{"compound": "andalusite (Al2SiO5)", "system": "substitutional As on the Si site, 1 in 4", "method": "r2SCAN meta-GGA", "remark": "doubtful", "calculated max. energy gap near E_F [eV]": 1.973, "measured": "undoped Al2SiO5 (andalusite, Pnnm): band gap = 9.2 eV (300 K, normal-incidence specular reflectance)"}
{"compound": "Mg6CoNiO8", "space_group": "P4/mmm, No. 123", "method": "HSE06 hybrid DFT", "calculated max. energy gap near E_F [eV]": 3.101, "calculated occupied-unoccupied gap [eV]": 3.101, "maximum local spin moment [μB]": 2.711}
{"compound": "LuF3", "space_group": "Pm-3m", "system": "neutral H interstitial, 32-atom cell", "method": "HSE06 hybrid DFT", "calculated max. energy gap near E_F [eV]": 6.545, "calculated occupied-unoccupied gap [eV]": 6.545, "total magnetic moment per cell [μB]": 1, "maximum local spin moment [μB]": 0.913}
{"compound": "YZnGeN3", "space_group": "Cc, No. 9", "method": "HSE06 hybrid DFT", "calculated max. energy gap near E_F [eV]": 3.586, "calculated occupied-unoccupied gap [eV]": 3.586}
{"compound": "6H-carborundum", "system": "substitutional O on the C site (site 3 of 3), 1 in 24", "method": "SCAN+rVV10", "remark": "doubtful: the cell, or its vacuum, may be too small for this result", "calculated max. energy gap near E_F [eV]": 0.593, "calculated occupied-unoccupied gap [eV]": 0.593, "measured": "undoped SiC (6H, P63mc): band gap = 3.0 eV (298 K)"}
{"compound": "InGa3P2As2", "space_group": "Amm2, No. 38", "system": "substitutional Sn on the As site, 1 in 8", "method": "HSE06 hybrid DFT", "calculated max. energy gap near E_F [eV]": 0.598, "calculated occupied-unoccupied gap [eV]": 0.000}
{"compound": "WMoS2Te2", "system": "neutral W vacancy in a sheet, 36-atom cell", "method": "HSE06 hybrid DFT", "remark": "doubtful", "calculated max. energy gap near E_F [eV]": 0.402, "calculated occupied-unoccupied gap [eV]": 0.402}
{"compound": "MgCd2Zn3O6", "space_group": "Pm", "system": "Cu substituting for Cd (site 1 of 2), 1 in 4", "method": "HISS", "calculated max. energy gap near E_F [eV]": 2.598, "calculated occupied-unoccupied gap [eV]": 2.598, "total magnetic moment per cell [μB]": 1, "maximum local spin moment [μB]": 0.788}
{"compound": "BSF", "space_group": "P21/m", "system": "neutral S interstitial, 24-atom cell", "method": "TASK", "calculated max. energy gap near E_F [eV]": 3.513, "calculated occupied-unoccupied gap [eV]": 3.513}
{"compound": "Na6OTe2", "space_group": "P-3m1, No. 164", "system": "neutral Te self-interstitial, 27-atom cell", "method": "DD-r2SCANH", "calculated max. energy gap near E_F [eV]": 3.013, "calculated occupied-unoccupied gap [eV]": 3.013}
{"compound": "Zr2TiPdTe8", "system": "neutral Te vacancy (site 6 of 8) in a sheet, 36-atom cell", "method": "HSEsol", "remark": "doubtful: the run may have ended in a false, metastable or unconverged electronic or spin state", "calculated max. energy gap near E_F [eV]": 0.273, "calculated occupied-unoccupied gap [eV]": 0.225}
{"compound": "GaAl5N6", "space_group": "Amm2, No. 38", "system": "neutral N vacancy (site 5 of 6), 48-atom cell", "method": "HSE06 hybrid DFT", "calculated max. energy gap near E_F [eV]": 2.376, "calculated occupied-unoccupied gap [eV]": 1.276, "total magnetic moment per cell [μB]": 1, "maximum local spin moment [μB]": 0.072}